DFT results

Q: What does LDA give for monoclinic Br1 Ga1 N1 (C2/m) (remark: doubtful)?
A: The m_h* (harmonic average over directions) is 1.822 m_e.

Q: What does PBEsol give for tetragonal Fr1 Hg1 Li1 Te2 (I-4m2)?
A: The m_h* (harmonic average over directions) is 0.229 m_e, the G_H is 12.32 GPa, the VRH-averaged elastic modulus E is 30.92 GPa, the elastic tensor component C11 is 45.25 GPa and the elastic tensor component C12 is 8.47 GPa.